Formula, Symmetry, System, Theory, Remark, Result
monoclinic InGaZnO₄, #10, "oxygen divacancy, Ga and Zn ordered in rows, charge +1, spin 1/2, on the O site with 3 In and 1 Zn at a mean 2.12 Å and the O site with 3 In and 1 Zn at a mean 2.12 Å, about C2h symmetry, nucleus: Zn with 4 O at 1.93 to 2.17 Å, 3.75 Å from the atom with the most spin, mean of 2 alike", HSE, this charge is never the stable one; the isotropic part lacks core polarization, isotropic part of the zinc-67 hyperfine coupling 17.1 MHz; axial hyperfine parameter b(⁶⁷Zn) (where A∥ = a + 2b) 2.08 MHz
Re(0001) with its terrace covered by 3.8 Cl per nm², -, "etch step *ReCl2 + *Cl → ReCl3(g) (the Re is an adatom, and takes Cl from the terrace), 1.05 nm² cell", rev-vdW-DF2//r2SCAN+rVV10, not checked against measurements; a lower path may exist; the open-shell product is less sure; the products lie above the transition state; the saddle covers only part of the step; the saddle may be that of another motion, "overall energy barrier, desorption included (largest energy rise from any state to any later state) 6.26 eV"
cubic Y₂O₃, -, "vacant yttrium site, on the Y site with 6 O neighbours at a mean 2.28 Å, net spin 2 μB at charge +1 and 1 μB at charge 0", r²SCAN, such energies were too low in their lab check, vertical emission energy for recombination of a conduction band electron with the defect in charge state +1 3.79 eV
the reactant complex of the gas-phase ligand exchange MoOCl3 + Al(C2H5)3 → MoO(C2H5)Cl2 + Al(C2H5)2Cl, -, doublet, ωB97X-D3(BJ), -, r(Al–Cl) for the bond made in the reaction 4.59 Å; Mayer bond order of the Al–Cl bond formed in the reaction 0.00
(0001) face of bare titanium, -, "ordered monolayer of the thiol C4H10S (R-SH → RS* + ½ H2, R = butyl), 5.39 molecules per nm², 2 per cell", optB88-vdW on rev-vdW-DF2 geometries, "not checked against measurements; r2SCAN+rVV10's magnetism here may be an artefact; without spin, though the layer may be magnetic", "per-molecule reaction energy ΔEr (from the uncoated surface and gaseous reactant, ΔEr < 0 favorable) -3.19 eV"
pristine (11-20) facet of AlN, -, "reaction Zn(C2H5)2(g) → ZnC2H5* + C2H5* (dissociative adsorption; ZnC2H5 goes to the N atom and C2H5 to the Al atom) at two bonded surface atoms (bare Al and bare N), 1.07 nm² cell", RPBE//r2SCAN+rVV10, not checked against measurements, adsorption energy E_ads of the reactant (negative = exothermic) -0.52 eV
H stripping from AlH₃(N(CH₃)₃)* to AlH₂(N(CH₃)₃)* + H* on Ir(111) precovered with 6.8 Cl per nm², -, 1.03 nm² cell, optB88-vdW//rev-vdW-DF2, the same calculation in rev-vdW-DF2 missed its lab check on clean surfaces' barriers; the saddle has no imaginary mode on a rigid slab; the clean surface's value is doubtful, "change in apparent activation energy relative to the clean surface, both measured from the gas phase -0.43 eV"
Si dangling bond back-bonded to three Si atoms near the SiO₂/Si(001) interface (model 3), -, "0.8 Å into the Si from interface 2, total charge 0, reaction: Si• + HF → Si-F + H", HISS, "one path at one site in one model; the released atom ends up bonded, not free; the products have a lower arrangement; not checked against measurements", relative energy of the final state (zero: separated neutral dangling bond and HF gas molecule) -0.29 eV
Ge-substituted perovskite SrZrO₃ (1 Ge on Zr sites per 8 formula units), -, "stress-free, space group P-1", r2SCAN+rVV10, not checked against measurements, effective number of neighbours coordinating zirconium 6; Δr_max(Zr) from the ideal site 0.00 Å; average bond length at the Ge sites 1.943 Å; shortest nearest-neighbour bond length at Ge sites 1.942 Å; effective number of neighbours coordinating germanium 6; Δr_max(Ge) from the ideal site 0.00 Å
the gas-phase dissociation Mg(OH)(dmap)⁻ → Mg(dmap) + OH⁻, -, dmap: 1-dimethylamino-2-propoxo, ωB97M-V//ωB97X-D3(BJ), not checked against measurements; the ion is at best metastable; a dipole-bound anion wouldn't show in this basis, energy of dissociation at 0 K 3.05 eV
amorphous Ta₂O₅ surface at a coverage of 4.7 OH per nm², -, "Si atom (in ClH2Si; bonded to 2 H and Cl, and to O of the surface) of reacted SiH2Cl2 (split into ClH2Si (on O) and Cl (on Ta)), coverage 0.79 per nm²", PBEsol ΔSCF on r2SCAN+rVV10 geometries, "not checked against measurements; one small patch, and a learned potential made the glass; the surface is metastable, as it has a lower form; other products may be lower", Si 2p3/2 core-level shift (CLS) referenced to Si with 2 H and 2 Cl neighbors in the free SiH₂Cl₂ molecule -2.16 eV
CoSi2, Fm-3m, "randomly placed Cu atoms on Co sites, 12.1 per 100 lattice sites, or 36% of the Co sites", r2SCAN on PBEsol geometries, -, N(EF) 0.21 states/(eV atom)
Y₃Al₅O₁₂ garnet, -, "silver substituting for aluminum, on the 16a site with 6 O neighbours at a mean 1.92 Å", r2SCAN with HSE06 band edges, less sure for a partly filled d or f shell; the host's gap may be too narrow, (2-/-) double acceptor level above the valence band 3.79 eV; (2-/-) double acceptor level below the conduction band 2.46 eV
CH₄ adsorbed on a clean amorphous HfO₂ surface, -, "coverage 0.84 per nm², intact", rev-vdW-DF2//r2SCAN+rVV10, "not checked against measurements; one small patch, and a learned potential made the glass", Ead (negative values indicate attraction to the surface) -0.35 eV
(110)-oriented silicon with hydrogen surface termination outside the reaction site, -, "band of the bend of SiH bonded to three Si (the lower in wavenumber of 2 such; one mode per cell) at the reacting site after the step Si2H6(g) → SiH3* + SiH3* (at two bonded surface atoms (bare Si and bare Ge)), 1.3 nm² cell", rev-vdW-DF2, the product may have lower forms, harmonic frequency 588 cm⁻¹
zinc-blende GaAs, -, "vacant gallium site neighboring silicon substituting for gallium, charge 0, spin 1, about C1 symmetry, nucleus: As with 1 Si at 2.36 Å and 2 Ga at 2.46 to 2.48 Å, 3.9 Å from the atom with the most spin", r2SCAN on HSE06 geometries, "the ground state is unsure; rough, as it's sensitive to the k-mesh; the isotropic part lacks core polarization; in a test radical the isotropic part was over 25% off the all-electron value", "⁷⁵As isotropic hfcc 67.1 MHz; b(⁷⁵As) (anisotropic hf term, A∥ = a + 2b) 9.41 MHz"